According to HSE06 on r²SCAN geometries, a Zn atom (bonded to 4 O at 1.92 to 2.09 Å) in amorphous InZnO_x (In/Zn = 5/1) (melt-quench model no. 3, without defects) (remark: such values missed their lab check; a learned potential made the glass) has a C_Q (e²qQ/h) of ⁶⁷Zn of 23.6 MHz.

According to r2SCAN, a Zn atom (bonded to 4 O; 3.88 Å from the defect) at an O vacancy (charge 0; the missing O was bonded to 1 Ga and 2 Zn; nearest metals Ga at 1.5 Å, Zn at 1.5 Å, Zn at 2.1 Å, Ga at 3.2 Å and Zn at 3.4 Å) in amorphous GaZnO_x (Ga/Zn = 1/2) (remark: such values missed their lab check; a learned potential made the glass) has a C_Q (e²qQ/h) of ⁶⁷Zn of 20.5 MHz and an EFG asymmetry parameter η of 0.40.

At the r2SCAN level, a Zn atom (bonded to 4 O; 3.87 Å from the defect) at an O vacancy holding one H (charge -1; as H on metal; the missing O was bonded to 1 In and 3 Zn; nearest metals Zn at 1.7 Å, Zn at 1.9 Å, Zn at 2.0 Å, In at 2.4 Å and Zn at 3.6 Å) in a-InGaZnO (In:Ga:Zn = 1:1:4) (remark: such values missed their lab check; a learned potential made the glass; it may ionize in a larger cell; metals trap two of the electrons, and in HSE06 such forms are almost never as stable as charge +1; includes a lasting rearrangement of the glass) shows a C_Q (e²qQ/h) of ⁶⁷Zn of -24.8 MHz and an EFG asymmetry parameter η of 0.57.

According to HSE06 on r²SCAN geometries, a Zn atom (bonded to 4 O; 3.80 Å from the defect) (the lower in coupling of 2 such) at an O vacancy holding one H (charge +1; as H on metal; the missing O was bonded to 2 In and 2 Zn; nearest metals Zn at 1.9 Å, In at 2.0 Å, Zn at 2.3 Å, In at 2.4 Å and Zn at 3.3 Å) in amorphous InZnO_x (In/Zn = 1/2) (remark: such values missed their lab check; a learned potential made the glass) has a C_Q (e²qQ/h) of ⁶⁷Zn of 25.5 MHz.

According to r2SCAN, a Zn atom (bonded to 4 O; 3.97 Å from the defect) at an O vacancy (charge +2; the missing O was bonded to 2 In and 1 Ga; nearest metals Ga at 2.1 Å, In at 2.3 Å, In at 3.2 Å, In at 3.2 Å and Zn at 4.0 Å) in a-InGaZnO4 (low density, 4.75 g/cc) (remark: such values missed their lab check; a learned potential made the glass; includes a lasting rearrangement of the glass; the sign means little, as η is near 1) has a C_Q (e²qQ/h) of ⁶⁷Zn of -22.9 MHz and an EFG asymmetry parameter η of 0.96.

At the HSE06 on r²SCAN geometries level, a Zn atom (bonded to 4 O; 3.81 Å from the defect) (the higher in coupling of 2 such) at an O vacancy (charge 0; the missing O was bonded to 2 Ga and 1 Zn; nearest metals Ga at 1.5 Å, Ga at 1.6 Å, Zn at 1.9 Å, Ga at 3.5 Å and Zn at 3.5 Å) in a-InGaZnO (In:Ga:Zn = 1:3:2) (remark: such values missed their lab check; a learned potential made the glass) shows a C_Q (e²qQ/h) of ⁶⁷Zn of 22.6 MHz.

According to r2SCAN, a Zn atom (bonded to 4 O; 3.75 Å from the defect) at an O vacancy (charge 0; the missing O was bonded to 2 Ga and 1 Zn; nearest metals Ga at 1.3 Å, Ga at 1.5 Å, Zn at 2.6 Å, Zn at 3.1 Å and Zn at 3.1 Å) in amorphous GaZnO_x (Ga/Zn = 1/5) (remark: such values missed their lab check; a learned potential made the glass) has a C_Q (e²qQ/h) of ⁶⁷Zn of -34.0 MHz and an EFG asymmetry parameter η of 0.57.

At the LAK on r²SCAN geometries level, a Zn atom (bonded to 5 O; 2.18 Å from the defect) at an O vacancy holding two H (charge +2; as one H on metal and a hydroxyl; the missing O was bonded to 1 In, 1 Ga and 1 Zn; nearest metals Ga at 2.0 Å, In at 2.2 Å, Zn at 2.2 Å, Ga at 3.2 Å and Ga at 3.8 Å) in a-InGaZnO (In:Ga:Zn = 1:4:1) (remark: such values missed their lab check; a learned potential made the glass) shows a C_Q (e²qQ/h) of ⁶⁷Zn of 20.1 MHz.

At the r2SCAN level, a Zn atom (bonded to 4 O; 3.96 Å from the defect) at an O vacancy holding one H (charge +1; as H on metal; the missing O was bonded to 1 Ga and 2 Zn; nearest metals Zn at 1.8 Å, Ga at 1.8 Å, Ga at 2.8 Å, Zn at 2.9 Å and Zn at 3.4 Å) in amorphous In-Ga-Zn oxide (In:Ga:Zn = 1:3:6) (remark: such values missed their lab check; a learned potential made the glass) shows a C_Q (e²qQ/h) of ⁶⁷Zn of 46.5 MHz and an EFG asymmetry parameter η of 0.29.

At the LAK on r²SCAN geometries level, a Zn atom (bonded to 4 O; 2.82 Å from the defect) at an O vacancy holding two H (charge 0; as two H on metals; the missing O was bonded to 2 Ga and 1 Zn; nearest metals Zn at 1.7 Å, Ga at 1.9 Å, Ga at 2.1 Å, Ga at 3.1 Å and Zn at 3.3 Å) in amorphous In-Ga-Zn oxide (In:Ga:Zn = 1:2:1) (remark: such values missed their lab check; a learned potential made the glass) shows a C_Q (e²qQ/h) of ⁶⁷Zn of 19.4 MHz.

According to r2SCAN, a Zn atom (bonded to 4 O; to 5 O without the defect; 3.93 Å from the defect) at an O vacancy holding one H (charge -1; as H on metal; the missing O was bonded to 3 Ga; nearest metals Ga at 1.2 Å, Ga at 1.8 Å, Ga at 2.8 Å, Ga at 2.9 Å and Zn at 3.5 Å) in amorphous GaZnO_x (Ga/Zn = 2/1) (remark: such values missed their lab check; a learned potential made the glass; metals trap two of the electrons) has a C_Q (e²qQ/h) of ⁶⁷Zn of 28.1 MHz and an EFG asymmetry parameter η of 0.57.

According to r2SCAN, a Zn atom (bonded to 4 O; 3.09 Å from the defect) at an O vacancy holding one H (charge +1; as H on metal; the missing O was bonded to 1 In and 2 Zn; nearest metals Zn at 1.9 Å, Zn at 2.0 Å, In at 2.3 Å, Zn at 2.8 Å and Zn at 3.1 Å) in a-InGaZnO (In:Ga:Zn = 5:1:6) (remark: such values missed their lab check; a learned potential made the glass; includes a lasting rearrangement of the glass) has a C_Q (e²qQ/h) of ⁶⁷Zn of 21.8 MHz and an EFG asymmetry parameter η of 0.44.